Computed values

| compound | symmetry | functional | Drude plasma frequency [eV] |
|---|---|---|---|
| tetragonal TcZnSn4 | I4/mcm | r2SCAN, from the optical spectrum | 2.50 |